{"compound": "clean m-ZrO2(-111)", "system": "surface O atom (bonded to 3 Zr; 0.9 Å below the surface's top heavy atom; one of 6 alike)", "method": "r²SCAN+rVV10", "minimum bond distance r_min(O–Zr) [Å]": 2.06, "length of the longest oxygen–zirconium bond [Å]": 2.17}